DFT results

rutile FeF$_{2}$ (P4$_{2}$/mnm)
functional: vdW-DF2
local spin moment on Fe: 3.32 Bohr magnetons
measured: ordered moment 4 μB (for Fe, 23 K)